First-principles data

| compound | symmetry | case | theory | remark | result | measured |
|---|---|---|---|---|---|---|
| tsumoite (BiTe) | - | - | r2SCAN+rVV10, from the Fermi surface | - | mean plasma frequency 0.33 eV | - |
| SnPbTeSe | R3m, no. 160 | - | Boltzmann equation in r2SCAN+rVV10 | - | mean width of the phonons, as a share of their frequency, at 300 K by the Boltzmann equation in r2SCAN 10.09 % | - |
| Te2SO7 | Pmn21 | (010) surface | r2SCAN+rVV10 | - | surface energy 0.38 J/m2 | - |
| Ga4NiY | Cmcm, no. 63 | - | r2SCAN meta-GGA | - | energy of formation -0.56 eV/atom | - |
| CaCu2V2O8 | P-1 | - | r2SCAN+U | - | energy of formation -2.09 eV/atom | - |
| corundum (Al2O3) | - | - | AMSET without the carriers' screening of phonons (r2SCAN's bands fitted to HSE06's, with spin-orbit coupling) | - | share of polar phonons in the pure crystal's scattering of holes at 600 K 97 %; ratio of the best axis's peak power factor with holes at 600 K by AMSET to the worst axis's at that doping 1.6; peak power factor with holes at 600 K by AMSET along the best axis 8.7 μW/(cm K²); conductivity with 10¹⁹ holes per cm³ at 600 K by AMSET 3 S/cm; mobility with 10¹⁹ holes per cm³ at 600 K by AMSET 2 cm²/(V s) | - |
| Dy6MoO12 | R-3 | - | r2SCAN+rVV10 | - | energy of formation -3.65 eV/atom | - |
| α-MoO3 | Pnma | - | r2SCAN+D4 | - | net moment 0.00 μB/atom | - |
| Sr4NaB3N6 | Im-3m, no. 229 | - | r2SCAN meta-GGA | - | density 3.80 g/cm³; energy above competing phases -60 meV/atom; cohesive energy 5.22 eV/atom | density 3.754 g/cm³ (cubic, calculated from X-ray cell) |
| MnTa8 | I4/mmm, no. 139 | - | r2SCAN meta-GGA | - | width of the hyperbolic range of photon energy 0.00 eV; chroma C* 1; lightness L* 78; redness a* 0.00; yellowness b* 1; least plasma energy over polarisations 4.86 eV | - |
| AlSrGeF(102) slab | P4/nmm, no. 129 | - | r2SCAN meta-GGA | - | ionization energy 3.14 eV | - |
| ordered MgSn0.5Ge0.5N2 | Pc, no. 7 | temperature: 300, bands: hse06, carriers: electrons, doping: 19 | strained cells' levels (r2SCAN, without spin-orbit coupling) | - | electrons' deformation potential 3.2 eV | - |
| GaScO3 | P63cm, no. 185 | - | r2SCAN's bands fitted to HSE06's (with spin-orbit coupling) | - | band gap of the bands used, in HSE06 with spin-orbit coupling 4.99 eV | - |
| Al3Mn | P63/mmc, no. 194 | - | r2SCAN meta-GGA | - | volume 15.4 Å³/atom | - |
| Mn3Si(112) slab | I4/mmm, no. 139 | - | r2SCAN meta-GGA | - | work function 4.58 eV | - |
| GaAl4Sb5 | Imm2 | - | r2SCAN meta-GGA | - | lattice thermal conductivity along a at 300 K by the Boltzmann equation in r2SCAN 42.77 W/(m K); lattice thermal conductivity along b at 300 K by the Boltzmann equation in r2SCAN 32.91 W/(m K); lattice thermal conductivity along c at 300 K by the Boltzmann equation in r2SCAN 37.79 W/(m K); free path beyond which half of the heat is carried at 300 K by the Boltzmann equation in r2SCAN 671.6 nm; mean lattice thermal conductivity with one isotope of each element at 300 K by the Boltzmann equation in r2SCAN 38.67 W/(m K); share of the heat-carrying phonons' scattering that is by four-phonon collisions at 300 K by the Boltzmann equation in r2SCAN 15.6 % | - |
| Ti5VC3 | C2/m | (132) surface | r2SCAN meta-GGA | - | work function 3.98 eV | - |
| SrAuAs | P63/mmc | start: PBEsol | G0W0@PBEsol | - | lifetime of electrons at 2 eV by G0W0 from PBEsol 13.9 fs; inelastic mean free path of electrons at 2 eV by G0W0 from PBEsol 7.6 nm; lifetime of holes at 2 eV by G0W0 from PBEsol 12.6 fs; inelastic mean free path of holes at 2 eV by G0W0 from PBEsol 6.9 nm; inelastic mean free path of electrons at 5 eV by G0W0 from PBEsol 1.5 nm | - |
| NiMgTe2 | P-3m1, no. 164 | - | r2SCAN meta-GGA | - | volume 23.1 Å³/atom | - |
| Cd5Au4Cs2 | Fmmm, no. 69 | - | r2SCAN meta-GGA | - | bulk modulus 32 GPa | - |
| Ti2O3 | C2/c, no. 15 | - | r2SCAN+U | - | calculated band gap 0.86 eV | Ti2O3 (R-3c): band gap 0.1 eV |
| In3AlCl6 | Cmc21 | (100) surface | r2SCAN+rVV10 | - | surface energy 0.15 J/m2 | - |
| Pb3Pa | Pm-3m, no. 221 | - | DFT (PBEsol) | - | energy of formation -0.04 eV/atom | - |
| MgCdZn2Te4 | I-42m | - | r2SCAN+rVV10 | - | bulk modulus 46 GPa | - |
| Ni4Ti3Mg | R-3m, no. 166 | - | r2SCAN meta-GGA | - | spin polarisation of the current, negative for the minority spin 0.00 %; lowest plasma frequency of any direction 2.31 eV; highest plasma frequency of any direction 3.18 eV; resistivity times mean free path 15.8 10⁻¹⁶ Ω m²; resistivity times mean free path, along the best axis 13.5 10⁻¹⁶ Ω m²; resistivity times mean free path, along the worst axis 24.0 10⁻¹⁶ Ω m² | - |
| BiLiSi2O6 | C2/c, no. 15 | - | Boltzmann equation in r2SCAN | - | share of the lattice thermal conductivity that is tunnelling between modes at 300 K by the Boltzmann equation in r2SCAN 23.15 %; ratio of the best direction's lattice thermal conductivity to the worst's at 300 K by the Boltzmann equation in r2SCAN 2.20; lattice thermal conductivity in r2SCAN at 300 K in the worst direction 1.52 W/(m K); mean width of the phonons, as a share of their frequency, at 300 K by the Boltzmann equation in r2SCAN 4.82 %; mean lattice thermal conductivity at 300 K by the Boltzmann equation in r2SCAN 2.28 W/(m K) | - |
| Nb2ZrZnO8 | C2/c, no. 15 | - | r2SCAN meta-GGA | - | shear modulus 58 GPa; Young's modulus 153 GPa | - |
| Ru2CaSi2(001) slab | I4/mmm, no. 139 | - | r2SCAN meta-GGA | - | work function 2.25 eV | - |
| Sn2Co | I4/mcm, no. 140 | - | r2SCAN meta-GGA | - | largest atomic moment 0.59 μB; magnetisation 0.00 T; size of the spin polarisation at Fermi level 0.00 %; lead of parallel spins over the best other order -18 meV per magnetic atom | - |
| Cr4PbS8 | F-43m, no. 216 | - | r2SCAN meta-GGA | - | density 4.17 g/cm³; energy above competing phases 73 meV/atom; cohesive energy 3.93 eV/atom; states at Fermi level 0.33 per eV per atom | - |
| LuSmO3 | Pnma, no. 62 | - | r2SCAN+rVV10 | 4f moments left out | net moment 0.00 μB/atom | - |
| WYN2 | Pnma, no. 62 | - | r2SCAN+rVV10 | - | free path beyond which half of the heat is carried at 300 K by the Boltzmann equation in r2SCAN 57.8 nm; share of the heat-carrying phonons' scattering that is by four-phonon collisions at 300 K by the Boltzmann equation in r2SCAN 2.8 % | - |